Formula & Space group & System & Theory & Remark & log₁₀(N_vac/N_host) for a trapped Cl fraction of 0.5 at T = 100 °C & log₁₀(N_vac/N_host) for a trapped Cl fraction of 0.5 at T = 400 °C & log₁₀(N_vac/N_host) for a trapped Cl fraction of 0.5 at T = 800 °C \\
\hline
intermetallic PtAl2 & #225 & one Cl atom captured by the Al monovacancy & PBEsol on rescaled r2SCAN geometries & not checked against measurements; the lowest interstitial has a host atom off its site, which may take a high barrier to reach; in the undisturbed crystal it would dissolve less, bind to vacancies much more strongly and perhaps move faster & -9.9 & -5.3 & -3.2 \\
titanium silicide Ti5Si3 & #193 & one Cl atom captured by the Ti monovacancy, energetically preferred site on the Ti sublattice & PBEsol on rescaled r2SCAN geometries & not checked against measurements; includes the vacancy's move to another kind of site; a site further from the vacancy may bind it more & -1.0 & -1.2 & -1.3 \\
hafnium boride HfB2 & #191 & one Cl atom captured by the B monovacancy & RPBE on rescaled r2SCAN geometries & not checked against measurements & -79.5 & -44.4 & -28.1 \\